Computed values

transition-state theory on r2SCAN+rVV10 (no better than guessing on published processes) run on bare ruthenium (0001) substrate compared with a beta-Si₃N₄ (0001) substrate exposing 6.0 OH and 6.0 NH sites per nm², initial uptake of tricarbonyl(trimethylenemethane)ruthenium after the inhibitor butanal (100 Pa; a layer with a one-molecule gap in each cell wherever it stays), at 10 Pa precursor (remark: this method missed its lab check on sticking probabilities; first steps on ideal surfaces, not a film's selectivity; the limits are for a further step that takes 1 s or no time; the slab has a lower form; this approach missed its lab check on selectivity; uptake on Ru(0001) is rough; uptake on hydroxylated Si3N4 may be too low) finished: lower end of the estimated range of log10 of the Ru(0001) versus hydroxylated Si₃N₄ uptake-rate ratio at 350 °C = 10.3, upper limit of log10 of the uptake rate on Ru(0001) over that on hydroxylated Si₃N₄ at 350 °C = 12.7
r²SCAN run on F-doped Σ7 (321)[-111] symmetric tilt grain boundary in bcc Mo, 1 solute atom per 0.93 nm² (remark: this method missed its lab check) finished: solute binding energy at the most stable site relative to a substitutional site in bulk Mo, negative if bound = -2.70 eV
ωB97M-V/C-PCM//B3LYP-D4 run on Si-Si oxidation in SiH₂(OH)-Si(GeH₃)₃ (SiGe model cluster) by H₂O₂(aq), 3 more waters included explicitly, 1 mol dm⁻³ etchant, oxidation proceeds stepwise (remark: this method missed its lab check; in ωB97M-V/SMD it lies below a neighboring minimum, so is no barrier from that side) finished: first transition-state Gibbs energy referenced to infinitely separated reactants (silicon–oxygen bond formation and 2 hydrogen transfers, 25 °C) = 87.4 kJ mol⁻¹, ΔG‡ of TS2 (2 H transfers) measured from the separated reactants at 25 °C = 91.1 kJ mol⁻¹
RPBE + Boltzmann transport with electron-phonon scattering run on Li2CdSn [Fm-3m] (remark: the same calculation in r2SCAN missed its lab check on Hall coefficients for a constant mean free path; the lattice has imaginary phonons at 295 K in one or more functionals; may not be converged) finished: initial slope dρ_H/dB of the ordinary Hall resistivity at 295 K (negative if electron-like) = -0.013 ×10⁻¹⁰ m³/C
HSE06 run on bixbyite In2O3 [Ia-3], H on O's site, charge +1 finished: shortest H–In interatomic distance = 2.06 Å, 2nd shortest H-In interatomic distance around H = 2.18 Å, H–In distance (3rd nearest In atom) = 2.43 Å, interatomic distance r(H–In) to the 4th closest In atom = 2.51 Å
HSE06-D3(BJ)//r2SCAN+rVV10 run on amorphous Si3N4 with 4.3 NH2 and 4.3 NH per nm², reaction N-H* + Hf(NO3)4 → N-Hf(NO3)3* + HNO3 at a full inhibitor layer of acetylacetone (enol) (bound by Hacac + NH2* → C5H7O2* + NH3; 3.4 per nm²), 1.16 nm² cell (remark: not checked against measurements; from a constrained structure, not a true saddle; its edge-sharing tetrahedra may be unusually reactive; one patch of a glass that a learned potential made; the slab has a lower form) finished: TS energy relative to separated reactants = 3.97 eV, transition-state energy relative to the adsorbed state = 5.47 eV, ΔETS = ETS(with inhibitor) − ETS(without inhibitor), best site on each surface = 4.76 eV
PBEsol run on Ti self-diffusion along the (10-12)[1-210] symmetric tilt grain boundary in hcp Ti (remark: the same calculation in r2SCAN missed its lab check; not relaxed in its magnetic state) finished: Ti vacancy formation energy = 1.29 eV
transition-state theory on rev-vdW-DF2//r2SCAN+rVV10 run on pristine W(110), tetrakis(dimethylamido)hafnium adsorbed on a full inhibitor layer of acetic acid (bound by AcOH → C2H3O2* + ½ H2; 7.4 per nm²), less one molecule per cell,, A = 1.48 nm², P = 10 Pa (remark: not checked against measurements; with estimated vibrations) finished: log10 θ_mol,eq (fractional, non-reactive) at 250 °C = -11.9
detailed balance with unit sticking on rev-vdW-DF2 run on Ru(tmm)(CO)3 adsorbed on Ru(10-11), tmm: trimethylenemethane (remark: this method missed its lab check on binding energies) finished: log₁₀ of the desorption rate coefficient in s⁻¹ at 200 °C = -27.2, log₁₀ of the desorption rate coefficient in s⁻¹ at 300 °C = -19.1, log₁₀ of the desorption rate coefficient in s⁻¹ at 400 °C = -13.4
r²SCAN run on indium zinc oxide (amorphous, 1 In per 5 Zn), O atom (bonded to 4 Zn; 2.64 Å from the defect) at an O vacancy (charge 0; the missing O was bonded to 1 In and 3 Zn; nearest metals Zn at 1.7 Å, Zn at 1.8 Å, Zn at 2.1 Å, In at 2.2 Å and Zn at 2.9 Å) (remark: such values missed their lab check; a learned potential made the glass; it may ionize in a larger cell) finished: ¹⁷O quadrupolar coupling constant C_Q = 2.83 MHz, asymmetry parameter η of the electric field gradient tensor = 0.49
r2SCAN+rVV10 run on antipolar Pbca phase of ZrO₂ with 12.5% of the cations replaced by Gd, another 6.25% by Ge and 3.12% of the O atoms removed for charge compensation, fully relaxed, single Zr₂₆Gd₄Ge₂O₆₂ SQS finished: effective number of nearest neighbors of O = 3.1, mean O bond length = 2.119 Å
CCSD(T)//ωB97X-D3(BJ) run on the gas-phase dissociative ionization e⁻ + GeCl2(OH)2 → GeCl2(OH) + OH⁺ + 2 e⁻ (remark: not checked against measurements) finished: thermochemical threshold at 0 K = 17.31 eV
r2SCAN+rVV10 run on Si(100)-(2×1) with H-Si-Si-H surface dimers, reaction Si-H* + ZrCp(NMe2)3 → Si-Zr(C5H5)(NMe2)2* + HNMe2 (ligand exchange on a hydrogen-ended surface), in-plane supercell area 1.18 nm² finished: d(H–N) at the TS (bond formed) = 1.35 Å, d(Zr–Si) at the TS (bond formed) = 4.54 Å, R(Si-H) in the transition-state geometry, bond broken = 1.81 Å, R(Zr-N) in the transition-state geometry, bond broken = 2.20 Å, lower-bound estimate of the transition structure's imaginary frequency = 975 cm⁻¹
transition-state theory on ωB97M-V//PBE0-D3(BJ) run on the gas-phase reaction Ti(C5Me5)(OMe)3 + NH3 → Ti(C5Me5)(NH2)(OMe)2 + MeOH (remark: not checked against measurements; the saddle lies below the separated products; the barrier from the reactants' complex may be much higher) finished: log10 of the rate per molecule in s⁻¹ at a co-reactant partial pressure of 100 Pa and 200 °C = -5.3, log10 of the rate per molecule in s⁻¹ at a co-reactant partial pressure of 100 Pa and 300 °C = -4.0, log10 of the rate per molecule in s⁻¹ at a co-reactant partial pressure of 100 Pa and 400 °C = -3.1
ωB97M(2)//PBE0-D3(BJ) run on gas-phase reaction Hf(NMe2)3(OH) → Hf(NMe2)2(OH) + NMe2 (remark: not checked against measurements) finished: BDE at 298 K = 393.6 kJ mol⁻¹
r2SCAN ΔSCF on r2SCAN+rVV10 geometries run on a-SiO₂ with OH coverage of 4.1 nm⁻², surface O atom (bonded to H and Si, and to Hf of the adsorbate; donating an H bond to O; 0.8 Å below the adsorbate-free surface's top heavy atom) beside the adsorbed product of the step O-H* + HfCl4 → O-HfCl3* + HCl, at a coverage of 0.69/nm² (remark: its lab check passed, but had no case like this; one small patch, and a learned potential made the glass; the surface is metastable, as it has a lower form; the product may have lower forms) finished: BE(O 1s) relative to E_vac of the surface prior to adsorption (single-line experimental calibration) = 539.58 eV, O 1s core-level shift with respect to the substrate line = 1.38 eV, initial-state term of ΔEB(O 1s) relative to the substrate line = 1.27 eV, final-state contribution to the O 1s core-level shift relative to the substrate peak = 0.11 eV